Calculations on a neutral vacancy on the oxygen sublattice (6-fold site) in Na6S2O9 (#139) (34-atom cell) with HSE06 yield an average outward displacement of the defect's nearest neighbors of 0.097 angstrom and a maximum host-atom displacement of 0.122 angstrom.
Calculations on a Bi3AsSe2(0 1 0) slab (#15) (13.8 Å film) with PBEsol yield an E_vac − E_F of 3.78 eV.
Calculations on a neutral vacancy on the indium sublattice in Pd3Au2In2 (#166) (28-atom cell) with HSE06 yield a DOS within ~0.4 eV of E_F of 0.304 states/eV per atom.
With EAM (force field), we obtain for Ni2CuAl5 (#160) (remark: doubtful: it relaxed to a cell whose proportions differ from the given one's by over 8%) a wavenumber of the lowest-lying optical phonon at the Brillouin zone centre (negative if imaginary) of 42.58 cm-1.